{"compound": "NdPdSb", "space_group": "P6_3/mmc", "method": "DFT (r2SCAN)", "mean atomic volume [A^3/atom]": 24.4}